Calculated properties

At the r2SCAN+rVV10 with HSE06 band edges level, P-3m1 BaMg2Sb2(0001) on I-42m Cu2CdGeSe4(001) shows a valence band offset (BaMg2Sb2 relative to Cu2CdGeSe4) of 0.61 eV and a conduction band offset (BaMg2Sb2 relative to Cu2CdGeSe4) of 0.94 eV.